Computed values

Compound; Space group; Theory; Formation energy from the elements [eV atom⁻¹]
Pt4NiCa2Ge3; P-4m2; r²SCAN; -0.76
Pt5Sc; P-62m; r²SCAN; -0.66
Pd4InGe; Pnma; r²SCAN; -0.51
GaPt6Ge; I-42m; r²SCAN; -0.40
C4H18N2O9P2Zn; P-1; r²SCAN+rVV10; -0.96
VAlLiF6; P-31c; r²SCAN+U; -3.40
Au2PtPdSr8; P2/m; r²SCAN; -0.59
Y6Ru5Pd; Immm; r²SCAN; -0.42
C16H16CuN2O5; P-1; r²SCAN+rVV10; -0.29
C16H18ClNO3; P2_1; r²SCAN+rVV10; -0.24
RbTl2CdBr5; I4/mcm; r²SCAN+rVV10; -1.22
Mg19Sr5Ge12; P-62m; r²SCAN; -0.47